Simulation summary

crystal	symmetry	theory	result
monoclinic Cu₂CoB₂O₆	No. 14	r2SCAN+U	calculated min. direct gap 1.66 eV
cubic Cd₃BeSe₄	No. 215	HSE	calculated min. direct gap 2.07 eV; calculated energy gap including spin-orbit interaction 1.94 eV